{"formula": "gaseous AlHBr2", "case": "name: dibromohydridoaluminium", "xc": "PBE0-D3(BJ)//ωB97X-D3(BJ)", "remark": "not checked against measurements", "adiabatic EA [eV]": 1.22, "VDE (anion) [eV]": 2.25}
{"formula": "missing O atom near the interface of amorphous HfO2 with amorphous In2O3", "case": "5.4 Å into the amorphous HfO2 from interface 1, total charge +2, reaction: H in the O vacancy + H on a nearby anion → the vacancy + H2", "xc": "HISS + transition-state theory with a kT/h prefactor", "remark": "one path at one site in one model; an end point may not be fully relaxed; may include a change elsewhere in the stack; more than one step, with one saddle converged; not checked against measurements", "log10(kf/s⁻¹) with zero-point energy correction at 125 °C": -3.3, "log10(kf/s⁻¹) with zero-point energy correction at 400 °C": 3.5, "log10 of the ZPE-corrected reverse rate constant in s⁻¹ at 125 °C": 8.1, "log10 of the ZPE-corrected reverse rate constant in s⁻¹ at 400 °C": 10.3}
{"formula": "monoclinic gallium oxide", "case": "Va_O-Va_O, first O site 3-coordinate by Ga, mean 1.91 Å, second O site 4-coordinate by Ga, mean 2.01 Å, spin-only moments 1 μB (charge +3) and 0 μB (charge +2), charge +2 in a higher-lying local minimum", "xc": "HSE06", "remark": "one charge is never the lowest (negative U); the pair isn't bound at some charges; such values missed their lab check", "ΔE_rel at q = +3, initial geometry q = +2 [eV]": 1.33, "Huang-Rhys parameter for charge state +3, from the relaxed geometry of charge state +2": 43, "effective phonon energy ħΩ in charge state +3, along the +3/+2 configuration coordinate [meV]": 26, "ΔE_rel at q = +2, initial geometry q = +3 [eV]": 1.40, "Huang-Rhys parameter for charge state +2, from the relaxed geometry of charge state +3": 56, "effective phonon energy ħΩ in charge state +2, along the +3/+2 configuration coordinate [meV]": 21}
{"formula": "Si dangling bond with three C neighbors and an added H atom near the 4H-SiC(1-100)/SiO2 interface", "case": "interface 2, depth 0.4 Å on the 4H-SiC side", "xc": "r²SCAN", "remark": "one site in one model; one charge is only metastable; a lower structure may be missing; the defect moves or rebonds away from this site; the same calculation in HSE06 missed its lab check", "+1/0 trap level above the valence band edge of 4H-SiC [eV]": -0.11}